| compound | symmetry | system | theory | calculated band gap [eV] |
|---|---|---|---|---|
| NaInTe2 (sodium indium telluride) | #140 | geometry optimized at the r²SCAN+rVV10 level | QSGW with the vertex | 1.7 |